When Y5InTe4 (yttrium indium telluride) [I4/m] is calculated with mTASK, the density of states N(E) averaged over approximately EF ± 0.2 eV is 0.320 states/eV per atom. We ran MGGAC on a (010) film of Nb5Ni (about 13 Å thick ({110} on the underlying cubic axes), with Ta for the outermost Nb) and found that its density of states N(E) averaged over approximately EF ± 0.2 eV is 1.165 states/eV per atom. We ran PBEsol on the (101) surface plane of Zr2Ni2Sb (zirconium nickel antimonide) [P4/mbm] (9.6 Å thick film) and found that its density of states N(E) averaged over approximately EF ± 0.2 eV is 0.727 states/eV per atom. We ran LDA on the (110) surface plane of Y2CoZn intermetallic [Fm-3m] (4.8 Å thick film) and found that its density of states N(E) averaged over approximately EF ± 0.2 eV is 1.024 states/eV per atom. When the (100) surface plane of Nb2Rh intermetallic [I4/mcm] (12.4 Å thick film) is calculated with r²SCAN+SOC, the density of states N(E) averaged over approximately EF ± 0.2 eV is 1.056 states/eV per atom. We ran rev-vdW-DF2 on CaScPt2Al intermetallic [I-4m2] and found that its density of states N(E) averaged over approximately EF ± 0.2 eV is 0.551 states/eV per atom. When the (010) surface plane of CuInGa3 intermetallic [P21/m] (5.8 Å thick film) is calculated with r2SCAN, the density of states N(E) averaged over approximately EF ± 0.2 eV is 0.366 states/eV per atom. We ran r2SCAN on the (001) surface of Sc3Zn4Al2 [C2/m] (7.3 Å film) and found that its density of states N(E) averaged over approximately EF ± 0.2 eV is 0.597 states/eV per atom. We ran r2SCAN on the (110) surface plane of Ca3IrSn3 intermetallic [C2/m] (8.4 Å thick film) and found that its density of states N(E) averaged over approximately EF ± 0.2 eV is 0.375 states/eV per atom. When the (11-20) surface plane of PdPt2NiGe2 (palladium platinum nickel germanide) [P3m1] (4.0 Å thick film) is calculated with PBEsol, the density of states N(E) averaged over approximately EF ± 0.2 eV is 0.678 states/eV per atom. When the (11-20) surface plane of HfNi2As2 (hafnium nickel arsenide) [P-3m1] (3.9 Å thick film) is calculated with r²SCAN+rVV10, the density of states N(E) averaged over approximately EF ± 0.2 eV is 0.631 states/eV per atom. We ran r2SCAN on the (110) surface plane of Hf5Zn intermetallic [P4/mmm] (6.7 Å thick film) and found that its density of states N(E) averaged over approximately EF ± 0.2 eV is 1.317 states/eV per atom. We ran PBEsol on the (110) surface plane of MnFeAl intermetallic [P4/nmm] (7.9 Å thick film) and found that its density of states N(E) averaged over approximately EF ± 0.2 eV is 0.795 states/eV per atom, its spin polarization around the Fermi energy is 15.79 % and its largest local magnetic moment (spin contribution) is 2.134 Bohr magnetons. When the (100) surface plane of Sr2Pd2Bi3 intermetallic [C2/m] (15.9 Å thick film) is calculated with r²SCAN+SOC, the density of states N(E) averaged over approximately EF ± 0.2 eV is 0.384 states/eV per atom. We ran r²SCAN+rVV10 on the (10-11) surface plane of ScCo6Ge6 (scandium cobalt germanide) [P6/mmm] (11.3 Å thick film) and found that its density of states N(E) averaged over approximately EF ± 0.2 eV is 0.612 states/eV per atom. We ran HISS on AgZn2Ga intermetallic [P4/mmm] and found that its density of states N(E) averaged over approximately EF ± 0.2 eV is 0.216 states/eV per atom. We ran r2SCAN on the (110) surface of Pd8Cu [I4/mmm] (17.3 Å film) and found that its density of states N(E) averaged over approximately EF ± 0.2 eV is 1.506 states/eV per atom. We ran r2SCAN on the (100) surface plane of LaRhSi2 (lanthanum rhodium silicide) [P21/m] (8.8 Å thick film) and found that its density of states N(E) averaged over approximately EF ± 0.2 eV is 0.438 states/eV per atom. We ran PBEsol on Mg4IrPdIn2 [P-6m2] and found that its density of states N(E) averaged over approximately EF ± 0.2 eV is 0.491 states/eV per atom, its shear modulus (VRH average) is 28.53 GPa, its isotropic Young's modulus in the Voigt–Reuss–Hill (VRH) scheme is 76.96 GPa, its elastic stiffness c11 is 145.8 GPa, its elastic stiffness c12 is 97.75 GPa and its elastic stiffness c13 is 40.33 GPa. When a sheet of TaWS3Se [Pm] (3 layers) is calculated with vdW-DF2, the density of states N(E) averaged over approximately EF ± 0.2 eV is 0.430 states/eV per atom. We ran HSE12 on the (110) surface of Rh5Ni [P4/mmm] (5.7 Å film) (remark: doubtful) and found that its density of states N(E) averaged over approximately EF ± 0.2 eV is 0.774 states/eV per atom. When an atomically thin sheet of MoVS3Se [Cm] (2-layer-thick film) is calculated with vdW-DF3-opt1, the density of states N(E) averaged over approximately EF ± 0.2 eV is 0.569 states/eV per atom. We ran HSE06 on the (11-20) surface plane of Ni3Fe intermetallic [R-3m] (4.9 Å thick film) (remark: doubtful: the run may have ended in a false, metastable or unconverged electronic or spin state) and found that its density of states N(E) averaged over approximately EF ± 0.2 eV is 0.267 states/eV per atom, its spin polarization around the Fermi energy is 7.97 % and its largest local magnetic moment (spin contribution) is 3.321 Bohr magnetons. We ran r2SCAN on the (110) surface plane of Pd4NiIn5 intermetallic [P4/mmm] (9.0 Å thick film) and found that its density of states N(E) averaged over approximately EF ± 0.2 eV is 0.383 states/eV per atom.